Simulation summary

With DFT-r2SCAN, we obtain for Ni6BBi2 (Fm-3m) a crystallographic density Dx of 11.06 g/cm3, a mean nearest-neighbor separation of 2.144 angstrom, a cell parameter a of 7.769 angstrom and an average distance from the Ni site to the atoms in its nearest-neighbour shell of 1.971 angstrom. Calculations on Au2SnSb (P4/mmm) (+0.8% uniaxial strain along [110]) with DFT-r2SCAN yield a cell parameter a of 4.042 angstrom, a unit-cell edge length c of 5.689 angstrom, a crystallographic density Dx of 11.33 g/cm3, a mean nearest-neighbor separation of 2.844 angstrom, a smallest first-neighbour distance of tin of 2.844 angstrom and a largest Sn–ligand distance in the first coordination shell of 2.871 angstrom.